First-principles data

With r²SCAN, we obtain for Sc₂AsSe in R3m, no. 160 a formation energy of -1.7 eV atom⁻¹. Calculations on Na₅Ce₃O₈ in R-3m, no. 166 with r²SCAN+U yield a formation energy of -2.8 eV atom⁻¹. With r²SCAN, we obtain for Mg2Ag3Al2 in C2/m a formation energy of -0.1 eV atom⁻¹. Calculations on Sr2Au2Pb in Cmmm with r²SCAN yield a formation energy of -0.8 eV atom⁻¹. Calculations on LaTbNBr3 in C2/m with r²SCAN+rVV10 yield a formation energy of -2.2 eV atom⁻¹. Calculations on NaOs₂Br₈ in P-1, no. 2 with r²SCAN+rVV10 yield a formation energy of -0.5 eV atom⁻¹. With r²SCAN, we obtain for MoGa₂ in Cmcm, no. 63 a formation energy of -0.2 eV atom⁻¹. With r²SCAN, we obtain for Pt₃AgZn₆ in P2₁/m, no. 11 a formation energy of -0.4 eV atom⁻¹. With r²SCAN, we obtain for Y₂Co₂SnGeC in Cm, no. 8 a formation energy of -0.5 eV atom⁻¹. Calculations on C9H14BrNO in Cc with r²SCAN+rVV10 yield a formation energy of -0.1 eV atom⁻¹. With r²SCAN, we obtain for SrAg₂GaSn in Imm2, no. 44 a formation energy of -0.4 eV atom⁻¹. Calculations on ZrCo₂Ni in Cmcm, no. 63 with r²SCAN yield a formation energy of -0.2 eV atom⁻¹.